Calculated properties

wurtzite AlN with B on 12.5% of the cation sites and Gd on 12.5% of the cation sites, stress-free, one quasi-random Al36B6Gd6N48 cell by r2SCAN+rVV10 -> density 4.214 g/cm³, effective polar phonon frequency (perpendicular to c) 575 cm-1, effective polar phonon frequency (along c) 552 cm-1